Calculated properties

[SOGGA] CuGePS(11-20) surface (space group R3m), 7.5 Å slab: ionization energy = 5.1 eV
[TM] rock-salt quicklime (space group Fm-3m), Ge_O defect, dopant: Ge, 3.7%: net spin moment of the cell = 2 μB, largest spin moment on one atom = 0.707 μB
[HSE06] CaAl2Si2-type BaMg2As2 (space group P-3m1): volume = 27 Å³/atom
[r²SCAN] Pd6Ge2Sb(10-10) surface (space group P-62m), 18.5 Å slab: mean distance to the nearest neighbour = 2.533 Å, distance between the film's outermost nuclei = 16.42 Å, shortest distance between two atoms = 2.430 Å
[GAM] Sn2Cd2Ag4Te7Se (space group Cm), dopants far apart (remark: doubtful: it includes the strain energy of another functional's geometry): interaction energy of the pair (negative for attraction) = -0.025 eV
[r²SCAN+D3(BJ)-ATM] Li-Ca-Bi compound LiCaBi (space group Pnma), (100)-oriented surface, 7.7 Å slab: calculated band gap = 0.8 eV
[PBEsol] Co-Sn compound Co8Sn (space group I4/mmm), (101)-oriented surface, 9.7 Å slab: surface energy = 2.5 J/m2
[HSE06] Pb7S4Se3 (space group P1), I substituting for Se (site 2 of 3), 1 in 6: calculated widest gap near the Fermi level = 0.621 eV, calculated gap between filled and empty levels = 0.000 eV